At the r²SCAN+D3(BJ) level, W3VSe8 [P-6m2] (ε_biax = -1.6% in the (10-10) plane) shows a magnetic moment per atom of 0.1 μ_B/atom.

At the PBEsol level, NbVO5 [P4/nmm] ([001] axis strained uniaxially by +1%) (remark: doubtful) shows an effective mass of electrons of 0.92 m₀.

According to N12, ScHfP2 [R-3m] (remark: without LO-TO splitting) has a maximum zone-center phonon frequency (no LO-TO splitting) of 373 cm^-1.

At the DD-r²SCANH level, PbB2ZrO6 [R-3] (external pressure of 4 GPa) shows a calculated bandgap energy of 6.3 eV.